Within r2SCAN + a Boltzmann size-effect model, LuCu2 intermetallic (Imma) ((011)-oriented single crystal, current direction [100], completely diffuse boundary scattering at the surfaces) (remark: not checked against measurements; its bulk resistivity comes from a calculation that missed its lab check) is found to have a resistivity of a 5 nm wide square wire at 295 K of 22.9 uOhm cm, a resistivity of a 10 nm wide square wire at 295 K of 17.7 uOhm cm and a resistivity of a 20 nm wide square wire at 295 K of 15.2 uOhm cm.
Within RPBE on rescaled r2SCAN geometries, an extra F atom in amorphous Ta50N32O18 (in one cell, at the most stable site, with nearby atoms Ta 2.05, Ta 2.08, O 2.69 Å away, without zero-point energy) (remark: not checked against measurements; a site's energy may be too low, if the glass itself settled; a cell of the glass isn't fully settled; a most stable site has a host atom moved to another place, and a lower one may have been missed; a learned potential made the glass) is found to have an incorporation energy per atom at the most stable site (F2 gas reference) of -3.69 eV.
Germanium replacing silicon paired with sulfur replacing oxygen in alpha-quartz SiO2 (P3_221) (charge -1, spin 1/2, about C1 symmetry, nucleus: Si with 4 O at 1.58 to 1.63 Å, 3.22 Å from the atom with the most spin) was studied in r2SCAN on HSE06 geometries (remark: a lower, rearranged state exists; the isotropic part lacks core polarization), where its A_iso(²⁹Si) equals -16.9 MHz and its ²⁹Si anisotropic hyperfine parameter b (with A∥ = a + 2b) equals -0.84 MHz.
anatase TiO2 with 1 B for Ti and 1 Ta for Ti in 16 formula units (lowest arrangement found, stress-free, space group P1, the ideal anatase cell's axes a ≤ b) was studied in DFT-LDA (remark: the same calculation in r2SCAN+rVV10 missed its lab check; the cell is polar, so this may be a frozen ferroelectric's response), where its soft-mode frequency ω_s in the a direction equals 258 1/cm, its b-axis soft-mode frequency equals 254 1/cm, its soft-mode frequency ω_s in the c direction equals 341 1/cm, its Δε_soft/ε_ion along a equals 0.22, its soft-mode fraction of the ionic dielectric constant along b equals 0.30 and its soft-mode fraction of the ionic dielectric constant along c equals 0.28.
Within DD-r2SCAN, lanthanum replacing hafnium paired with a vacant oxygen site in ordered Hf0.5Zr0.5O2 (Pc) (alloy with ordered site occupancies, energetically preferred defect structure taken separately for each charge) (remark: not checked against measurements) is found to have an Ω_rel at q = 0 of 9.2 Å³.
Within RPBE on r2SCAN geometries, vacancy-assisted chromium migration in tantalum silicide (TaSi2) (P6_222) (substitutional on the Ta site, paired with V_Ta) (remark: not checked against measurements; an upper bound; a lower path may be missing; activation energies built on it missed their lab check) is found to have an E_m along [010] of 5.43 eV, an upper limit on the migration energy for diffusion in all three dimensions of 5.43 eV and a maximum saddle-point energy of the dopant-moving jumps, with the lowest dopant–vacancy pair as zero of 5.43 eV.
Within r2SCAN on HSE06 geometries, Mn on Ga's site next to interstitial Li in wurtzite GaN (P63mc) (charge +1, spin 2, about C1 symmetry, nucleus: Ga with 4 N at 1.89 to 2.01 Å and 1 Li at 2.33 Å, 3.4 Å from the atom with the most spin) is found to have a C_Q(⁶⁹Ga) of -23.5 MHz and an atomic spin population (Voronoi partitioning) of 0.011 electrons.
Within binary-encounter-Bethe (BEB) theory on Hartree-Fock orbitals with an ωB97M-V threshold, gaseous BF3(py) (name: trifluoro(pyridine)boron) (remark: this method missed its lab check) is found to have a maximum of the total ionization cross section σ_ion(E) for electron collisions of 14.5 Å².
Within rev-vdW-DF2, CH3CH2I* → CH3CHI* + H* on Rh(111) precovered with 3.0 CH2CHCH2/nm² (A = 1.01 nm²) (remark: this method missed its lab check on clean surfaces' barriers; the barrier may be too high, as the path starts above the reactants' lowest state; the clean surface's value is doubtful) is found to have a coverage-induced shift of the transition-state energy from its clean-surface value, both relative to the gas phase of 0.99 eV.
Within GGA-PBEsol, Ir (fcc) sigma-3 (111)[1-10] symmetric tilt grain boundary containing Sn (0.77 nm² per solute atom) (remark: only its sign in r2SCAN was checked against measurements) is found to have a change in Griffith work of interfacial separation per solute atom (Rice-Wang, negative if embrittling), solute kept at the site where cleavage finds it of -2.02 eV.
Within transition-state theory on r2SCAN+rVV10, the reaction Si-O + H2S → Si-SH + H-O of one molecule with one Si-O bond in glassy HfSiO4 (one bond, 1.61 Å, low-TS and low-product site, attacked Si: 4 O, leaving O: 1 Si, 1 Hf, at 137° to the bond) (remark: not checked against measurements; a learned potential made the glass; other bonds change too; the search is unsure in glasses with a metal; the highest of 2 saddles; includes the molecule's move from another atom, where it may react more easily; the attacked bond doesn't fully break; a higher saddle may lie on the way; no tunnelling or back reaction) is found to have a log10 of the reaction rate constant k in s⁻¹ at 400 °C, starting from the molecular precursor state beside the bond of 8.6 and a log10 of the reaction rate constant k in s⁻¹ at 900 °C, starting from the molecular precursor state beside the bond of 10.2.
Within GGA-PBEsol, holmium-doped ZrO2 in the polar Pca2_1 phase, Ho on 12.5% of cation sites with compensating V_O on 3.12% of O sites (mechanically free, single Zr28Ho4O62 SQS, monodomain, long axis as 1, polarization as 3, sign of P taken from the fluorite reference) (remark: not checked against measurements; a more distorted form of the stress-free polar phase is lower) is found to have a piezoelectric coefficient d33 of -2.0 pm/V, a piezoelectric coefficient d31 of 0.9 pm/V, a piezoelectric coefficient d32 of -3.0 pm/V, a piezoelectric coefficient d15 of 0.2 pm/V, a piezoelectric coefficient d24 of 12.1 pm/V and a d33,f with in-plane substrate clamping, along c of -2.78 pm/V.
Within LC-ωPBE-D3(BJ)/SMD//B3LYP-D4 with no outer waters, the aqueous conversion of [Hf(C6H4NO2)(OH)(H2O)5]²⁺ (dodecahedral, singlet, ligand bound by 1 carboxyl O and 1 ring N) to [Hf(C6H5NO2)(OH)2(H2O)3]²⁺ (octahedral, singlet, ligand bound by 1 carboxyl O, protonated at ring N) (balanced by liquid water; ligand, in any protonation state: picolinate) (remark: not checked against measurements) is found to have a standard Gibbs free energy change at 25 °C of -3.9 kJ/mol.
Within HSE06 on r2SCAN geometries, a Ga atom (bonded to 4 O; to 5 O without the defect; 3.77 Å from the defect) at two interstitial H from a split H2 (charge 0; as one H on metal and a hydroxyl; the metals nearest to either H are Zn at 1.7 Å, Zn at 2.0 Å, In at 2.5 Å, In at 2.6 Å and In at 2.6 Å) in In-Ga-Zn oxide (amorphous, 5:1:3 metal atomic ratio) (remark: such values missed their lab check; a learned potential made the glass) is found to have a C_Q (e²qQ/h) of ⁷¹Ga of -23.6 MHz.
Within optB86b-vdW on r2SCAN geometries, interstitial osmium diffusion in tantalum carbide (Ta2C) (P-3m1) (remark: not checked against measurements; a lower, disordered structure isn't counted) is found to have an activation energy for migration within the (001) plane of 2.52 eV, an E_m (3D) of 2.87 eV and a highest saddle-point energy along the Os diffusion path relative to bulk Os of 9.47 eV.
As on Ga's site next to interstitial H in zinc-blende GaAs (F-43m) (charge 0, spin 1/2, about C3v symmetry, nucleus: Ga with 4 As at 2.45 to 2.46 Å, 6.05 Å from the atom with the most spin, mean of 6 alike) was studied in PBEsol on HSE06 geometries (remark: this charge is never the stable one; the isotropic part lacks core polarization), where its Fermi contact term for ⁶⁹Ga equals 46.4 MHz and its axial hyperfine coupling constant b of ⁶⁹Ga (with A∥ = a + 2b) equals 1.27 MHz.